First-principles data

Task: estimate the LAK result for F_i in an m-HfO2(010) stack between TiN(001) electrodes with 3.7 O/nm² in excess (monoclinic HfO2 side of interface 1, 10.7 Å from the outer electrode plane, sheet density 9.4×10¹³ cm⁻²) (remark: one site in one model; only one void was searched; not checked against measurements).
Answer: ΔEf at the gate-electrode Fermi level, F2 molecules as reference -2.28 eV